When a Zn atom occupying a Ni lattice site (site 3 of 4) in CaY3Ni8 (Cm) (1 in 24) is calculated with GGA-PBEsol, the near-Fermi-level density of states (DOS, window half-width ≈ 0.4 eV) is 0.718 states/eV per atom.

We ran vdW-DF2 on a (110) slab of AgIn5 (about 9 Å thick, with Cd for the outermost In) and found that its electron work function is 4.0 eV.

When CoNi2Cu2Al5 (P4mm) is calculated with PET-OMat-S (machine-learned potential) (remark: without LO-TO splitting), the maximum zone-center phonon frequency (no LO-TO splitting) is 386 cm⁻¹.

When a (100)-oriented surface of Al2BP3 (Imm2) (9.0 Å film) is calculated with HSE12s, the calculated E_g^dir is 1.732 eV.

We ran GGA-PBEsol on a (110)-oriented surface of V2Ru2Ga (Cmcm) (8.9 Å film) and found that its near-Fermi-level density of states (DOS, window half-width ≈ 0.2 eV) is 0.833 states/eV per atom.

We ran HSE on a (010)-oriented surface of In5NP2As2 (Cm) (4.1 Å film) and found that its CBM depth below vacuum is 3.4 eV.

When a neutral Se-site vacancy (4-fold site) in a sheet of HfSe3 (hafnium triselenide) (32-atom cell) is calculated with r2SCAN+SOC, the calculated largest gap near E_F is 0.219 eV and the calculated E_LUMO − E_HOMO is 0.000 eV.

We ran r²SCAN on Ca3Pd4Al4 (I-42m) and found that its a-axis lattice constant is 7.717 Å and its c lattice constant is 7.717 Å.